Simulation summary

compound & symmetry & case & functional & result \\
\hline
molybdenum (Mo) & Im-3m, No. 229 & P_Mo at the unstable stacking fault along the 1/2[1-11] slip path on (110) & r²SCAN & Bader charge of P (on the site nearest the fault plane) -1.06 e; distance from P to its nearest atom (on the site nearest the fault plane) 2.597 Å; Bader charge of P (far from the fault) -1.04 e; distance from P to its nearest atom (far from the fault) 2.713 Å; relaxation volume (far from the fault) -4.3 Å³ \\
copper (Cu) & Fm-3m, No. 225 & substitutional P dopant, 108-site supercell & r²SCAN & Bader charge of P -0.57 e; shortest P-Cu distance 2.53 Å; displacement of P off the lattice site 0.00 Å; coordination number of P 12; relaxation volume 1.1 Å³; isotropic value of the elastic dipole tensor 1.2 eV \\
4H-carborundum & P6$_{3}$mc, No. 186 & complex formed by P replacing C and N replacing C, 4H polytype, charge 0, on the C site with 4 Si at 1.89 Å and the C site with 4 Si at 1.88 to 1.90 Å, atom: P with 4 Si at 2.15 to 2.29 Å, part of the defect & r²SCAN & Bader charge of P (ground state) -1.96 e \\